According to r2SCAN, Zn3MoN4 (Pmn21) has a shear modulus of 64 GPa and a tensile modulus of 170 GPa.

According to r2SCAN, ScHf2Sn (Cmcm) has a shear modulus of 52 GPa and a tensile modulus of 130 GPa.

At the r2SCAN+rVV10 level, orthorhombic Na2HgPb (Cmcm) shows a shear modulus of 11 GPa and a tensile modulus of 29 GPa.

At the r2SCAN level, orthorhombic RbCuZrTe3 (Cmcm) shows a shear modulus of 17 GPa and a tensile modulus of 41 GPa.

At the r2SCAN+rVV10 level, orthorhombic Y3Ag (Pnma) shows a shear modulus of 23 GPa and a tensile modulus of 60 GPa.

At the r2SCAN level, tetragonal KSi (I41/acd) shows a shear modulus of 12 GPa and a tensile modulus of 29 GPa.

At the r2SCAN+U level, Au11V6O26 (P-1) shows a shear modulus of 17 GPa and a tensile modulus of 46 GPa.

At the PBEsol level, MAX-phase V2GaN shows a shear modulus of 113 GPa and a tensile modulus of 283 GPa.

According to r2SCAN, CuCd2GaS4 (I-42m) has a shear modulus of 24 GPa and a tensile modulus of 65 GPa.

At the r2SCAN level, La10Bi8O27 (P1) shows a shear modulus of 29 GPa and a tensile modulus of 75 GPa.

According to r2SCAN+rVV10, trigonal BaSb2O6 (P-31m) has a shear modulus of 44 GPa and a tensile modulus of 116 GPa.

At the r2SCAN level, cubic antiperovskite La3AlN shows a shear modulus of 45 GPa and a tensile modulus of 112 GPa.

According to r2SCAN, orthorhombic Sc2ZnS (Cmcm) has a shear modulus of 51 GPa and a tensile modulus of 129 GPa.

According to r2SCAN+rVV10, monoclinic Rb2InGe4As7 (Cm) has a shear modulus of 18 GPa and a tensile modulus of 42 GPa.

According to r2SCAN+U, Ca2CoSi2O7 (P-421m) has a shear modulus of 34 GPa and a tensile modulus of 92 GPa.

At the r2SCAN+rVV10 level, hexagonal Zr2ZnAl3 (P63/mmc) shows a shear modulus of 94 GPa and a tensile modulus of 224 GPa.